Simulation summary

Within LDA, InGaAlSb₃ in Cm (initial structure: Cm (No. 8), variant 2) is found to have a heat of formation of -0.1 eV atom⁻¹. SiC (silicon carbide) in R3̄m was studied in PBEsol, where its heat of formation equals 0.1 eV atom⁻¹. In the lab, SiC (cubic, beta, F-43m) shows a formation enthalpy of -65.3 kJ/mol (298.15 K). In2SiO5 in Pnma was studied in LDA (remark: doubtful: it includes the strain energy of another functional's geometry), where its heat of formation equals -2.3 eV atom⁻¹. SiGe₁₅ in P3m1 was studied in PBE (remark: doubtful: it includes the strain energy of another functional's geometry), where its heat of formation equals 0.0 eV atom⁻¹. Within PBE, CaMgTe₄ in P2₁/c is found to have a heat of formation of -0.8 eV atom⁻¹. NiCu₂Al in Cmmm was studied in vdW-DF-cx (remark: doubtful: it includes the strain energy of another functional's geometry), where its heat of formation equals -0.1 eV atom⁻¹. Fe₂Co₃Ni₃ in P4mm was studied in SevenNet-l3i5 (machine-learned potential), where its heat of formation equals 0.0 eV atom⁻¹. CaHgGeSe₃ in P6̄ was studied in MACE-MPA-0 (machine-learned potential), where its heat of formation equals -0.6 eV atom⁻¹.